Simulation summary

* RuAl2 [Fddd], Nb substituting for Ru, 1 in 8: PBEsol (remark: doubtful: the moment doesn't fit the electron count, so bands are partly filled on this k-mesh) M_tot per cell 1.631 μB, maximum local spin moment 0.537 μB
* Al6PAs5 [P-4m2, no. 115], neutral arsenic vacancy (site 1 of 3), 48-atom host supercell: TASK (remark: doubtful) M_tot per cell 1.042 μB